We ran LAK + Boltzmann transport with a constant mean free path on LuCu4Al8 [I4/mmm] (r2SCAN structure) (remark: the same calculation in r2SCAN missed its lab check) and found that its apparent charge-carrier density from the modulus of the mean Hall constant at 295 K is 6.39 ×10²² cm⁻³ and its Hall mobility per nanometre of carrier mean free path (T = 295 K) is 0.566 cm² V⁻¹ s⁻¹.
When the gas-phase dissociative electron attachment e⁻ + CH2NHMe → CH3NHCH + H⁻ (parent molecule: methylaminomethyl radical) is calculated with B2GP-PLYP-D3(BJ)//ωB97X-D3(BJ) (remark: not checked against measurements), the 0 K thermochemical threshold energy is 2.50 eV.
We ran DFT-PBEsol on a single Mo adatom on a pseudomorphic Mo monolayer on Ru(0001) (remark: not checked against measurements; the added element's arrangement is assumed) and found that its ΔE_hop, easy direction is 0.338 eV.
When the aqueous half-reaction [MoO2(OH)(H2O)3]⁺ + e⁻ ⇌ [MoO(OH)3(H2O)] + H2O is calculated with PBE0-D3(BJ)/SMD//B3LYP-D4 with no outer waters and a literature proton hydration energy (remark: the same calculation in ωB97M-V/SMD missed its lab check; the method's mean absolute error on like measurements is 0.38 V), the E⁰ vs. standard hydrogen electrode is 0.40 V.
We ran DFT-r2SCAN on cubic Cu [Fm-3m] ((111)[11-2] shear at a constant hydrostatic pressure of 4 GPa, other stress components relaxed, stress and strain relative to the hydrostatic state) (remark: not checked against measurements) and found that its ideal shear strength (first maximum of the true stress) is 2.50 GPa and its engineering shear strain at peak shear stress is 14 %.
We ran DFT-r2SCAN on an O atom (neighbours Ga at 1.89 Å (which has 4 O), Zn at 2.06 Å (4 O), Zn at 2.08 Å (3 O), In at 2.17 Å (5 O); 2.83 Å from the defect) at interstitial H (charge -1; as H on metal; nearest metals Zn at 1.6 Å, Zn at 1.7 Å, Zn at 3.0 Å, Ga at 3.1 Å and Zn at 3.2 Å) in amorphous InGaZnO4 (remark: such values missed their lab check; a learned potential made the glass; usually not the lowest form at this charge) and found that its ¹⁷O C_Q is 2.53 MHz and its asymmetry η_Q of the quadrupole coupling tensor is 0.50.
We ran ωB97M-V/SMD//B3LYP-D4 on the second transition state in the aqueous cleavage of the Ge-Si bond of GeH-Si at a corner of a ten-atom cage cut from silicon and capped with H, as on a (111) face, with Si elsewhere (a cluster model of SiGe) by F⁻ (3 further explicit waters, etchant at 1 mol/L, direct path with no adduct; at this point: H transfer) and found that its q_IAO(central Ge) is 0.52 e and its IAO-derived partial atomic charge on the Si being displaced is -0.09 e.
When a surface Al atom (bonded to 5 O, and to O of the adsorbate; 1.9 Å below the adsorbate-free surface's top heavy atom) beside intact adsorbed acetone on non-crystalline Al2O3 carrying 7.2 OH per nm² of surface (coverage 0.90 × 10¹⁴ cm⁻²) is calculated with r²SCAN on r²SCAN+rVV10 geometries (remark: one small patch, and a learned potential made the glass; the surface is metastable, as it has a lower form), the net Bader charge of the aluminum atom in the ground state is 2.53 e and the Bader charge on Al in the core-hole state, including the charge of the hole is 2.98 e.